compound; case; theory; remark; ⁶⁷Zn quadrupole coupling constant (C_Q) [MHz]; EFG asymmetry parameter η
InGaZnO4 in a low-density amorphous state at 5.53 g/cm³; "Zn atom (bonded to 4 O; 3.98 Å from the defect) at an O vacancy holding two H (charge 0; as two H on metals; the missing O was bonded to 2 In and 1 Zn; nearest metals In at 2.0 Å, Zn at 2.1 Å, In at 2.1 Å, Zn at 3.6 Å and Zn at 3.6 Å)"; r2SCAN meta-GGA; "such values missed their lab check; a learned potential made the glass"; 24.3; 0.45